Simulation summary

Ba3NAs in Pm-3m by LDA -> theoretical gap between the highest occupied and lowest unoccupied levels 0.000 eV
TiGeO₄ in Cmmm by r²SCAN -> cell parameter a 6.389 Å, unit-cell parameter b 6.426 Å, unit cell dimension c 2.902 Å